formula, space group, system, functional, remark, result
ordered Hf₀.₂₅Zr₀.₇₅O₂, "P-1, triclinic", -, DFT-HSE06, -, theoretical band-gap energy 5.3 eV
AsTeSe, "P1, triclinic", -, optB86b-vdW, -, theoretical minimum vertical gap between the valence and conduction bands 0.69 eV
YCoC, "P4₂/mmc, tetragonal", (101)-oriented surface, DFT-r2SCAN, -, WF 2.8 eV
In2SbSe5, C2/m, no spin, r2SCAN+rVV10, -, formation energy per atom -0.5 eV/atom
Be₃₇Si₅P₂₆, "C222, orthorhombic", -, diffusion Monte Carlo on cohesion (with LDA's fixed nodes), -, E_coh (DMC) 3.76 eV/atom
CrCoIrPdPtZn₃, "P4/nmm, tetragonal", -, DFT-r2SCAN, the magnetic order is undecided, maximum local magnetic moment 2.22 μ_B; magnetisation μ0M 0.00 T; Fermi-level spin polarization magnitude 0.00 %; energy by which FM order is favored over the best competing order -1 meV per magnetic atom
Ba₂BiCoO₅, "P-1, triclinic", -, r2SCAN+U, -, theoretical band-gap energy 1.6 eV
ZnSi2O5, Cmme, -, r2SCAN+rVV10, -, formation energy per atom -2.7 eV/atom
SrHf₂CoP₄, "P2₁/m, monoclinic", -, DFT-r2SCAN, -, mass density 6.91 g cm⁻³; signed distance to the hull of all other phases (positive above) 131 meV/atom; E_coh per atom 5.16 eV/atom; density of states at the Fermi level 0.22 per eV per atom
GeW₂O₇, "P2₁/c, monoclinic", -, r2SCAN+U+rVV10, -, mass density 8.52 g cm⁻³
AgV₅O₁₃, "C2/m, monoclinic", treated as non-magnetic, r2SCAN+U+rVV10, -, formation energy per atom -2.1 eV/atom
cubic BaCl₂, "Fm-3m, cubic", -, the RPA on two polymorphs, -, RPA correction to ΔE relative to the starting polymorph 0.0 meV/atom; RPA energy relative to the starting structure 0.0 meV/atom; RPA lowering of the energy relative to the starting structure 0.0 meV/atom
V₃O₅F, "Pmn2₁, orthorhombic", -, r2SCAN+U, -, bulk modulus B 188 GPa
FeTiSnO6, P2/m, -, r2SCAN+U+rVV10, -, theoretical band-gap energy 2.3 eV
BaMg₃O₄, "Pmn2₁, orthorhombic", -, DFT-r2SCAN, -, mass density 4.51 g cm⁻³; signed distance to the hull of all other phases (positive above) 41 meV/atom; E_coh per atom 5.20 eV/atom
W5O12, Pbcn, -, r2SCAN+U, -, mass density 5.90 g cm⁻³